Calculated properties

- cubic antiperovskite Ca3GeO in Pm-3m: DFT-PBE crystal density 3.26 g/cm3, crystal binding energy relative to isolated atoms 4.08 eV atom⁻¹, density of states at the Fermi level 0.00 per eV per atom
- rhombohedral Cs₃Zr₂Cl₉ (cesium zirconium chloride) in R3̄: r2SCAN+rVV10 crystal density 3.64 g/cm3, crystal binding energy relative to isolated atoms 4.15 eV atom⁻¹
- cubic Cs-Au compound CsAu in P2₁3: DFT-r2SCAN crystal density 6.71 g/cm3, E_compound − E_competing phases 79 meV/atom, crystal binding energy relative to isolated atoms 2.34 eV atom⁻¹ [lab value: CsAu (CsCl type, Pm-3m): density = 7.065 g/cm³]
- orthorhombic CsFeO₂ (cesium iron oxide) in Immm: r2SCAN+U crystal density 4.30 g/cm3, E_compound − E_competing phases 144 meV/atom